DFT results

Q: What does r²SCAN with half a core hole give for an O atom (of a hydroxyl; neighbours Ga at 1.85 Å (which has 4 O), In at 2.12 Å (6 O); H at 1.019 Å; 1.02 Å from the defect) at interstitial H (charge +1; as a hydroxyl; nearest metals Ga at 2.4 Å, Ga at 2.5 Å, In at 2.5 Å, Ga at 2.7 Å and Ga at 3.3 Å) in non-crystalline In-Ga oxide of metal composition In:Ga = 1:5 (spectral broadening 1 eV, measured ZnO peak used as the energy calibration standard) (remark: not checked against measurements; a learned potential made the glass)?
A: The O K-edge σ_abs at peak 1 of 2 is 1.82 Mb and the cross section at the 2nd of 2 maxima in the O K-edge NEXAFS is 0.62 Mb.